First-principles data

Nb₄SiC₃ [P6₃/mmc] (spin-orbit: if heavy) was studied in r²SCAN, where its logarithmic mean energy of the phonons that couple equals 24.9 meV, its London penetration depth without defects in r2SCAN, with any correction for spin-orbit coupling equals 63 nm, its coherence length without defects in r2SCAN, with any correction for spin-orbit coupling equals 31 nm, its spread of the superconducting gap over the Fermi surface in r2SCAN, with any correction for spin-orbit coupling equals 22 % and its product of λ and the phonons' mean square energy in r2SCAN, with any correction for spin-orbit coupling equals 1106 meV². Within PBEsol, TlIn₈Pb₂ [I4/mmm] is found to have a logarithmic mean energy of the phonons that couple of 4.7 meV, a London penetration depth without defects of 36 nm, a coherence length without defects of 186 nm, a spread of the superconducting gap over the Fermi surface of 28 % and a product of λ and the phonons' mean square energy of 48 meV². Within r²SCAN, ScTi₄ZnB₄N [Pmmm] is found to have a logarithmic mean energy of the phonons that couple of 39.9 meV and a product of λ and the phonons' mean square energy in r2SCAN of 558 meV². Rb₃Ag [P2₁/m] was studied in PBEsol, where its logarithmic mean energy of the phonons that couple equals 3.2 meV and its product of λ and the phonons' mean square energy equals 4 meV². Mo7Si [Pm-3] was studied in PBEsol, where its logarithmic mean energy of the phonons that couple equals 20.6 meV, its London penetration depth without defects equals 63 nm, its coherence length without defects equals 23 nm, its spread of the superconducting gap over the Fermi surface equals 34 % and its product of λ and the phonons' mean square energy equals 445 meV². Within PBEsol, NaCl-type scandium monoselenide is found to have a logarithmic mean energy of the phonons that couple of 12.2 meV, a London penetration depth without defects of 45 nm, a coherence length without defects of 59 nm, a spread of the superconducting gap over the Fermi surface of 66 % and a product of λ and the phonons' mean square energy of 211 meV². Cu5AgBe4 [P4/m] (spin-orbit: if heavy) was studied in r²SCAN, where its logarithmic mean energy of the phonons that couple equals 22.7 meV, its London penetration depth without defects in r2SCAN, with any correction for spin-orbit coupling equals 31 nm, its coherence length without defects in r2SCAN, with any correction for spin-orbit coupling equals 5776 nm and its product of λ and the phonons' mean square energy in r2SCAN, with any correction for spin-orbit coupling equals 393 meV². Within r²SCAN, Y₃Ni₂Be₂Si₄ [Immm] (spin-orbit: if heavy) is found to have a logarithmic mean energy of the phonons that couple of 22.6 meV and a product of λ and the phonons' mean square energy in r2SCAN, with any correction for spin-orbit coupling of 269 meV². kotulskite (palladium monotelluride) [P6₃/mmc] was studied in PBEsol, where its logarithmic mean energy of the phonons that couple equals 9.8 meV, its London penetration depth without defects equals 43 nm, its coherence length without defects equals 164 nm, its spread of the superconducting gap over the Fermi surface equals 38 % and its product of λ and the phonons' mean square energy equals 95 meV². Within PBEsol, PaSn4 [I4/m] is found to have a logarithmic mean energy of the phonons that couple of 9.6 meV and a product of λ and the phonons' mean square energy of 46 meV². Within r²SCAN, Ti₄CN₂ [Cmmm] is found to have a logarithmic mean energy of the phonons that couple of 39.2 meV and a product of λ and the phonons' mean square energy in r2SCAN of 604 meV². La3Mg [P4/mmm] was studied in PBEsol, where its logarithmic mean energy of the phonons that couple equals 7.1 meV, its London penetration depth without defects equals 68 nm, its coherence length without defects equals 29 nm, its spread of the superconducting gap over the Fermi surface equals 35 % and its product of λ and the phonons' mean square energy equals 90 meV². ScCoB₂ [Cmcm] (spin-orbit: if heavy) was studied in r²SCAN, where its logarithmic mean energy of the phonons that couple equals 36.6 meV and its product of λ and the phonons' mean square energy in r2SCAN, with any correction for spin-orbit coupling equals 657 meV². ordered YSe₀.₇₅S₀.₂₅ [I4/mmm] was studied in PBEsol, where its logarithmic mean energy of the phonons that couple equals 12.0 meV, its London penetration depth without defects equals 44 nm, its coherence length without defects equals 154 nm, its spread of the superconducting gap over the Fermi surface equals 54 % and its product of λ and the phonons' mean square energy equals 159 meV². Within r²SCAN, YSc₂Zr₂N₅ [R3̄m] (spin-orbit: if heavy) is found to have a logarithmic mean energy of the phonons that couple of 39.9 meV, a London penetration depth without defects in r2SCAN, with any correction for spin-orbit coupling of 45 nm, a coherence length without defects in r2SCAN, with any correction for spin-orbit coupling of 741 nm, a spread of the superconducting gap over the Fermi surface in r2SCAN, with any correction for spin-orbit coupling of 38 % and a product of λ and the phonons' mean square energy in r2SCAN, with any correction for spin-orbit coupling of 902 meV². Zr2BeAl3 [P63/mmc] was studied in r²SCAN, where its logarithmic mean energy of the phonons that couple equals 24.2 meV and its product of λ and the phonons' mean square energy in r2SCAN equals 132 meV².